First-principles data

According to HSE06+D3, Si₂H₂Cl₄ (P2₁/c) has a volume of 25.1 Å³ per atom.